First-principles data

transition-state theory on HSE06-D3(BJ)//r2SCAN+rVV10 gives the reaction O-[C5H13O2Si]* + Hf(NMe2)4 → O-Hf(NMe2)3* + [C5H13O2Si]NMe2 (Hf(NMe2)4 = tetrakis(dimethylamido)hafnium) at a full inhibitor layer of trimethoxy(propyl)silane (bound by Si(nPr)(OMe)3 + H* → SiC5H13O2* + CH4O; 2.8 per nm²) on a-SiO2 with an OH site density of 4.1 sites/nm² (in-plane cell area 1.45 nm², pressure of the gas 10 Pa) (remark: not checked against measurements; one patch of a glass that a learned potential made; the slab has a lower form; with estimated vibrations) a lg(r_net / s⁻¹) per site, competing pathways excluded, T = 150 °C of -34.3, a lg(r_net / s⁻¹) per site, competing pathways excluded, T = 250 °C of -28.8 and a lg(r_net / s⁻¹) per site, competing pathways excluded, T = 350 °C of -25.0.
transition-state theory on optB88-vdW//r2SCAN+rVV10 gives the reaction Hf(OtBu)4 → Hf(OtBu)3* + OtBu* (Hf(OtBu)4 = tetrakis(tert-butoxo)hafnium) at a full inhibitor layer of acetic acid (bound by AcOH → C2H3O2* + ½ H2; 7.4 per nm²), less one molecule per cell, on pristine W(110) (in-plane cell area 1.48 nm², pressure of the gas 10 Pa) (remark: not checked against measurements; from a constrained structure, not a true saddle; the final products' energy is unknown; the inhibitors move aside, over an unknown barrier; with estimated vibrations) a lg(r_net / s⁻¹) per site, competing pathways excluded, T = 150 °C of -64.2, a lg(r_net / s⁻¹) per site, competing pathways excluded, T = 250 °C of -53.3 and a lg(r_net / s⁻¹) per site, competing pathways excluded, T = 350 °C of -45.9.